Formula, Space group, System, Theory, Remark, Vacuum work function [eV]
tetragonal Cr-Rh compound Cr2Rh3, I4/mmm, "(101) face, 7.8 Å thick film", PBEsol, doubtful, 4.48